Calculated properties

formula & symmetry & case & method & WF [eV] \\
\hline
trigonal Zr$_{6}$N(11$\bar{2}$1) slab & P$\bar{3}$1m & - & r²SCAN & 3.76 \\
monoclinic IrNiCl$_{6}$(001) slab & C2 & - & r2SCAN+rVV10 & 6.93 \\
cubic SnTa(210) slab & P2$_{1}$3 & - & r²SCAN & 4.43 \\
triclinic V$_{9}$NiO$_{15}$(211) slab & P$\bar{1}$ & - & r2SCAN+rVV10 & 3.93 \\
TlPb4Se5 & I4/mmm & (110) surface & r2SCAN+rVV10 & 4.53 \\
Er5As4Se & Immm & (105) surface & r2SCAN+rVV10 & 3.45 \\
A15 Mo3Pt & Pm-3n & (310) surface & r2SCAN+rVV10 & 4.54 \\
tetragonal CaB$_{4}$(100) slab & P4/mbm & - & r²SCAN & 3.60 \\